- MgCd3S3Se (space group Pmmm), -0.75% biaxial strain in the (100) plane: DFT (PBEsol) electronic DOS in a window of about ±0.2 eV centered on the Fermi energy 0.117 states/eV per atom, E_strained − E_unstrained 1.144 meV per atom, average in-plane normal stress (+ tensile, − compressive) -1.065 GPa
- ZrRhAl5 (space group P4/mmm), -1.6% biaxial strain in the (100) plane: DFT (r2SCAN) electronic DOS in a window of about ±0.2 eV centered on the Fermi energy 0.293 states/eV per atom, E_strained − E_unstrained 8.402 meV per atom, average in-plane normal stress (+ tensile, − compressive) -4.984 GPa
- TiFeGa (space group I4mm): DFT (r2SCAN) (remark: doubtful) electronic DOS in a window of about ±0.2 eV centered on the Fermi energy 0.347 states/eV per atom, average Fermi velocity 3.049 10⁵ m/s, spin polarization near the Fermi level 9.72 %, arithmetic mean of the Voigt and Reuss shear moduli 69.41 GPa, Young's modulus E in the Hill approximation 175.8 GPa, C11 175.9 GPa
- CoNi4Al5 (space group P3m1, trigonal), -3.6% biaxial strain in the (0001) plane: DFT (r2SCAN) electronic DOS in a window of about ±0.2 eV centered on the Fermi energy 0.586 states/eV per atom, spin polarization near the Fermi level -21.80 %, maximum local spin moment 1.479 μB
- Mo2RhAl (space group P4/mmm, tetragonal), on the lattice of Mo2RhCo: OFR2 electronic DOS in a window of about ±0.2 eV centered on the Fermi energy 0.596 states/eV per atom, average Fermi velocity 3.066 10⁵ m/s
- V3Al (space group Pm-3n), +1% biaxial strain in the (001) plane: BEEF-vdW electronic DOS in a window of about ±0.2 eV centered on the Fermi energy 1.796 states/eV per atom, average in-plane normal stress (+ tensile, − compressive) 0.297 GPa
- ZrIrCo (space group Imma, orthorhombic), -1.5% biaxial strain in the (010) plane: SG4 electronic DOS in a window of about ±0.2 eV centered on the Fermi energy 1.156 states/eV per atom
- Hf2TiSi2 (space group C2/m, monoclinic): DFT (PBEsol) electronic DOS in a window of about ±0.2 eV centered on the Fermi energy 0.615 states/eV per atom, arithmetic mean of the Voigt and Reuss shear moduli 80.10 GPa, Young's modulus E in the Hill approximation 203.6 GPa, Poisson's ratio (Voigt–Reuss–Hill average) 0.271, longitudinal wave velocity of the polycrystalline aggregate 5.326 km s⁻¹, polycrystalline transverse sound velocity 2.985 km s⁻¹
- Mg2Sc2Ti (space group I4/mmm, tetragonal), +1.5% shear strain between [001] and [110]: TPSS electronic DOS in a window of about ±0.2 eV centered on the Fermi energy 0.834 states/eV per atom
- La2VAlO6 (space group P4/mmm, tetragonal): mTASK electronic DOS in a window of about ±0.2 eV centered on the Fermi energy 0.111 states/eV per atom, spin polarization near the Fermi level 100 %, maximum local spin moment 1.911 μB
- platinum (Pt) (space group R-3m, rhombohedral): LDA (VWN) electronic DOS in a window of about ±0.2 eV centered on the Fermi energy 1.821 states/eV per atom, average Fermi velocity 3.556 10⁵ m/s
- Y5Ga4 (space group C2/m, monoclinic): hybrid DFT (HSE06) electronic DOS in a window of about ±0.2 eV centered on the Fermi energy 0.503 states/eV per atom
- ScIr2Hf (space group Fm-3m, cubic): optB88-vdW electronic DOS in a window of about ±0.2 eV centered on the Fermi energy 0.765 states/eV per atom, average Fermi velocity 4.909 10⁵ m/s
- NbAl2 (space group P6422): hybrid DFT (HSE06) electronic DOS in a window of about ±0.2 eV centered on the Fermi energy 0.518 states/eV per atom
- Hf2V3N5 (space group P-6m2, hexagonal): DFT (r2SCAN) electronic DOS in a window of about ±0.2 eV centered on the Fermi energy 0.384 states/eV per atom
- WAl5 (space group R32, rhombohedral), +1% biaxial strain in the (10-10) plane: LDA+SOC electronic DOS in a window of about ±0.2 eV centered on the Fermi energy 0.265 states/eV per atom, E_strained − E_unstrained 2.777 meV per atom, average in-plane normal stress (+ tensile, − compressive) 2.982 GPa
- RhNi4Al5 (space group P3m1), at 2 GPa: hybrid DFT (HSE06) electronic DOS in a window of about ±0.2 eV centered on the Fermi energy 0.359 states/eV per atom
- HfFeIr2Co2Al2 (space group P-4m2, tetragonal): DFT (r2SCAN) electronic DOS in a window of about ±0.2 eV centered on the Fermi energy 0.186 states/eV per atom, spin polarization near the Fermi level 99.91 %, maximum local spin moment 3.163 μB
- Ag9Li (space group Pmmm, orthorhombic): DFT (r2SCAN) (remark: doubtful: the k-mesh, or the interpolation on it, may be too coarse) electronic DOS in a window of about ±0.2 eV centered on the Fermi energy 0.263 states/eV per atom
- ordered Ta0.5Nb0.5Ir3 (space group P-6m2, hexagonal), +4.5% biaxial strain in the (0001) plane: DFT (r2SCAN) electronic DOS in a window of about ±0.2 eV centered on the Fermi energy 0.428 states/eV per atom, E_strained − E_unstrained 113.6 meV per atom, average in-plane normal stress (+ tensile, − compressive) 24.22 GPa
- Ti3HfCN3 (space group P4/mmm, tetragonal), +4.5% uniaxial strain along [110]: r²SCAN+SOC electronic DOS in a window of about ±0.2 eV centered on the Fermi energy 0.390 states/eV per atom
- TaTi3P4 (space group C2, monoclinic), at 12 GPa: BEEF-vdW electronic DOS in a window of about ±0.2 eV centered on the Fermi energy 0.899 states/eV per atom
- TiIr2Ni (space group I-4m2, tetragonal): DFT (LDA) electronic DOS in a window of about ±0.2 eV centered on the Fermi energy 1.097 states/eV per atom, average Fermi velocity 2.338 10⁵ m/s
- D03-ordered triiron aluminide, +1.5% uniaxial strain along [110], other dimensions held: MS-B86bl electronic DOS in a window of about ±0.2 eV centered on the Fermi energy 1.025 states/eV per atom, average Fermi velocity 2.645 10⁵ m/s, spin polarization near the Fermi level -55.97 %, maximum local spin moment 2.393 μB, E_strained − E_unstrained 1.231 meV per atom, applied uniaxial stress (σ > 0 for tension) 2.367 GPa [experimental value: unstrained Fe3Al (D03, Fm-3m): ordered moment 2.14 μB (for Fe, the other Fe site, not Fe1)]